Q: What does r²SCAN+rVV10 on r²SCAN geometries give for the recoil ejection of Cl from the surface of hydroxylated monoclinic HfO2(001), with 7.6 bridging OH per nm², then modified (OH replaced by Cl: 0.9 per nm²) (kick along the outward normal to the Cl atom, which has 2 Cl-Hf bonds to the surface and is outermost, 1.06 nm² cell at 0 K) (remark: not checked against measurements)?
A: The vertical dissociation energy for removing a neutral chlorine atom at fixed geometry is 5.48 eV.